Simulation summary

1. non-polar orthorhombic Hf0.5Zr0.5O2 (space group Pbcn), clamped to the polar phase's (001) plane at 0% biaxial strain, in its own lowest orientation, one quasi-random Hf16Zr16O64 cell: HSE06 on r2SCAN+rVV10 geometries (remark: not checked against measurements) ΔE_HOMO relative to the polar Pca2_1 film, aligned at the anions -0.37 eV, conduction band minimum relative to that of the polar Pca21 film (aligned at the anions) 0.09 eV